First-principles data

zinc-blende SiC, Ag atom occupying a Si lattice site, 3C polytype, charge 0, spin 3/2, about Td symmetry, nucleus: Si with 4 C at 1.89 Å, 5.34 Å from the atom with the most spin, mean of 12 alike | r²SCAN on HSE06 geometries (remark: the isotropic part lacks core polarization) | isotropic part of the ²⁹Si hyperfine tensor: 0.51 MHz | b(²⁹Si) (A∥ = a + 2b): -0.04 MHz